Computed values

InBNAs (space group P3m1) by LDA (remark: without LO-TO splitting) -> highest phonon wavenumber at q = 0 (without LO–TO splitting) 927 cm⁻¹